Computed values

crystal	system	method	remark	electric quadrupole interaction constant C_Q(⁶⁷Zn) [MHz]
amorphous InGaZnO4 quenched at 3 K/ps	Zn atom (bonded to 4 O; 2.43 Å from the defect) at interstitial H (charge -1; as a hydroxyl; nearest metals Zn at 2.4 Å, Ga at 2.5 Å, In at 2.6 Å, In at 2.7 Å and Zn at 3.0 Å)	HSE06 on r2SCAN geometries	such values missed their lab check; a learned potential made the glass; it may ionize in a larger cell; metals trap two of the electrons, and in HSE06 such forms are almost never as stable as charge +1; includes a lasting rearrangement of the glass	33.9